Calculated properties

We ran r2SCAN on the F-Fe pair (F_O–Fe_Ga) in monoclinic gallium oxide (charge-state-specific ground-state geometry) (remark: the pair may not be bound; not checked against measurements) and found that its relaxation volume in charge state +2 with the Fermi level at the valence band maximum is 0.5 Å³ and its relaxation volume ΔV_rel of the +2 charge state, Fermi energy at the conduction band edge is 14.9 Å³.

When interstitial C next to a vacancy of Sc in Al3Sc [Pm-3m] is calculated with r2SCAN (remark: probably only metastable against splitting into two defects), the relaxation volume V_rel calculated with a supercell of 216 lattice sites is -1.3 Å³, the separation between the defect atom and its nearest Al neighbour is 1.98 Å, the offset of the C atom from the centre of the vacant lattice site is 1.93 Å and the Bader charge of the C defect atom is -3.19 e.

When the Ga-Ta pair (Ga_Zr–Ta_Zr) in m-zirconia (charge-state-specific ground-state geometry) is calculated with r2SCAN (remark: not checked against measurements), the relaxation volume in charge state -1 with the Fermi level at the valence band maximum is -3.4 Å³ and the relaxation volume ΔV_rel of the -1 charge state, Fermi energy at the conduction band edge is -3.6 Å³.

When the Cl-Cl pair (Cl_O–Cl_O) in sapphire (alumina) (charge-state-specific ground-state geometry) is calculated with DD-r²SCAN (remark: not checked against measurements), the Ω_rel at q = 0 is 31.4 Å³, the dE_f/dε for biaxial strain in the (001) plane, tension positive, q = 0 is -941 meV/%, the minimum ∂E_form/∂ε over orientations, uniaxial tension along [100] with lateral relaxation, charge state 0 is -357 meV/% and the highest slope of formation energy vs. tensile strain among defect orientations, uniaxial stress along [100], charge 0 is -306 meV/%.

We ran DD-r²SCAN on the Al-Si pair (Al_C–Si_C) in diamond (carbon) (charge-state-specific ground-state geometry) and found that its relaxation volume in charge state +1 with the Fermi level at the valence band maximum is 15.1 Å³, its relaxation volume ΔV_rel of the +1 charge state, Fermi energy at the conduction band edge is 16.0 Å³, its dE_f/dε_∥ ((001) biaxial strain, tension positive, charge state +1, EF = E_VBM) is -791 meV/%, its strain sensitivity of the defect formation energy under [110] uniaxial tensile stress, signed minimum over orientations (q = +1, Fermi level at VBM) is -544 meV/% and its maximum strain derivative of the defect formation energy over orientations, uniaxial tension along [110], charge state +1, Fermi level at the VBM is -239 meV/%.

When Hf on Ta's site in rock-salt TaC [Fm-3m] is calculated with RPBE (remark: not checked against measurements), the trace of the relaxation volume tensor is 2.4 Å³, the dE_f/dε for biaxial strain in the (001) plane, tension positive is -76 meV/% and the formation energy change per unit tensile strain under [100] uniaxial stress is -32 meV/%.

We ran r2SCAN on the V_Al–He complex in OsAl [Pm-3m] (7 Al and 7 Os around He, with one Os hop giving V_Os + Os_Al) (remark: rough, from a coarse k-mesh) and found that its trace of the relaxation volume tensor is 2.1 Å³.

We ran DD-r²SCAN on the S-Sc pair (S_O–Sc_Hf) in monoclinic hafnium oxide (charge-state-specific ground-state geometry) (remark: not checked against measurements) and found that its relaxation volume in charge state +3 with the Fermi level at the valence band maximum is 3.6 Å³, its relaxation volume ΔV_rel of the +3 charge state, Fermi energy at the conduction band edge is 7.3 Å³, its dE_f/dε_∥ ((001) biaxial strain, tension positive, charge state +3, EF = E_VBM) is -230 meV/% and its linear coefficient of E_f(ε) for uniaxial stress in the [100] direction, ε > 0 in tension, charge state +3, εF at the VBM is 32 meV/%.